Simulation summary

a bilayer of BiTeBr (Te-Bi-Br from the bottom) on BiTeBr (Br-Bi-Te from the bottom) midway between AcB CbA and AcB AcB stacking, sites lettered from the bottom, anions in capitals; HSE06-D3(BJ) on r2SCAN+rVV10 geometries (remark: not checked against measurements; sensitive to the layer spacing, which this method didn't relax); E − E(AcB CbA): 20.93 meV per unit cell